## defect chalcopyrite ZnGa2Te4 (space group I-4), neodymium atom occupying a zinc lattice site
HSE results
remark: 4f levels left out
ε(0/+1) − Ev: 1.52 eV
Ec − ε(0/+1): 0.28 eV

## orthorhombic MoGe2 (space group Pnma), Ge and Mo on each other's sites, charge: 0
r²SCAN results
energy cost of swapping two nearby atoms: 4.05 eV

## Ge-I, phosphorus on a lattice site complexed with oxygen in an interstitial position
HSE results
pair binding energy (positive means attraction) for Fermi level at the valence band maximum: 0.53 eV
pair binding energy (positive means attraction) for Fermi level in the middle of the gap: 0.53 eV
pair binding energy (positive means attraction) for Fermi level at the conduction band minimum: 0.53 eV
pair binding energy (positive means attraction) for neutral pair from neutral constituents: 0.53 eV

## InSbS (space group C2/m), O on S's site, in the growth that favours it most
r2SCAN+rVV10 with HSE06 band edges results
defect formation enthalpy with the Fermi energy at midgap: 0.78 eV

## o-HfO2 (space group Pca2_1), cerium atom occupying a hafnium lattice site
HSE results
zero-phonon line for hole capture in charge state -1: 3.39 eV
Franck-Condon shift dFC for capture of a hole by a center of charge -1: 0.99 eV
mean phonon energy ħω for hole capture at q = -1: 74 meV
lower bound on the Huang–Rhys factor S for hole capture in charge state -1: 13.4
classical barrier ΔEb for non-radiative hole capture in the -1 charge state: 1.45 eV
PL band maximum ħω_max for radiative capture of a VBM hole in charge state -1: 2.40 eV

## AgAlS0.208Se1.792 (space group I-42d), random alloy
HSE results
theoretical band gap including spin-orbit coupling: 2.34 eV
theoretical bowing constant of the band gap: 0.27 eV

## sulvanite Cu3NbTe4, antisite niobium on the copper sublattice
r2SCAN+rVV10 with HSE06 band edges results
ε(+1/+2) − Ev: 0.08 eV
Ec − ε(+1/+2): 1.44 eV
ε(0/+1) − Ev: 0.62 eV
Ec − ε(0/+1): 0.90 eV
ε(-1/0) − Ev: 1.24 eV
Ec − ε(-1/0): 0.28 eV

## (010)-oriented orthorhombic PrMnB4 surface (space group Pbam), terminated by 2 B, with Pr beneath
r²SCAN results
mean E_surf: 2.22 J m-2
average of the principal surface stresses (mean of both faces, tension positive): 0.6 N/m

## LaY2Ni4Zn2 (space group C2/m), (20-1) surface, ending in half a plane of La over Y
r²SCAN results
surface energy γ: 1.21 J m-2

## Ca4NiO6 (space group R-3c), (01-12) surface, ending in half a plane of Ca over O
r2SCAN+U results
surface energy γ: 1.58 J m-2

## FeAl0.5Si0.5 (space group Pm-3m), random alloy
r²SCAN results
heat of mixing: -16.3 meV atom⁻¹
ΔH_mix/[x(1 − x)]: -0.130 eV per shared site
density: 6.39 g cm⁻³
volume expansion relative to Vegard's rule: -4.6 %

## orthorhombic Y3Ru (space group Pnma), neutral yttrium vacancy defect, lattice site 8d, (x, y, z) = (0.17, 0.07, 0.67), μ_Y at the Y-rich limit
r²SCAN results
E_f (unrelaxed): 2.82 eV

## AgZnAsO4 (space group I-4), N on O's site, in equilibrium with the phases into which the crystal would decompose
r2SCAN with HSE06 band edges results
defect formation energy of the +1 charge state for EF at the valence band edge: 4.34 eV
defect formation energy of the 0 charge state for EF at the valence band edge: 4.08 eV
defect formation energy of the -1 charge state for EF at the valence band edge: 5.80 eV

## β-AgVO3 (space group Cm), (100) surface, ending in half a plane of Ag over O and O and, on the other side, ending in half a plane of Ag over O
r²SCAN results
mean E_surf: 0.38 J m-2
average of the principal surface stresses (mean of both faces, tension positive): -0.1 N/m

## K3BAs2 (space group C2/c), C on As's site
HSE results
remark: further charges may be stable
ε(-1/0) − Ev: 0.93 eV
Ec − ε(-1/0): 1.17 eV

## scheelite-type CaSeO4, hydrogen in an interstitial position, in equilibrium with the host's decomposition products
r2SCAN with HSE06 band edges results
defect formation energy of the +1 charge state for EF at the valence band edge: -1.45 eV
defect formation energy of the 0 charge state for EF at the valence band edge: 1.79 eV
defect formation energy of the -1 charge state for EF at the valence band edge: 5.19 eV